Computed values

RPBE ΔSCF on r2SCAN+rVV10 geometries predicts that a surface Cu atom (bonded to 9 Cu, and to Cl of the adsorbate; level with the adsorbate-free surface's top heavy atom; one of 3 alike) beside reacted SiMe2Cl2 (split into C2H6ClSi (on Cu) and Cl (on Cu)) on bare Cu(111) surface (coverage 1.14 × 10¹⁴ cm⁻²) (remark: its lab check passed, but had no case like this; other products may be lower) has a binding energy of the Cu 2p3/2 photoemission line (zero at the Fermi level, calibrated using one measured line) of 932.60 eV and a Cu 2p3/2 binding energy shift relative to the substrate peak of -0.21 eV.